Simulation summary

compound & space group & case & functional & electron potential-energy step across the fault, towards the cation face [eV] \\
\hline
CdS & F-43m & coherent twin boundary on (111), a rotation twin & PBEsol on r²SCAN geometries & 0.033 \\
zinc monoxide (ZnO) & P6$_3$mc, No. 186 & (0001) lamella of four cubic-stacked layers, both boundaries taken together & PBEsol on r²SCAN geometries & -0.286 \\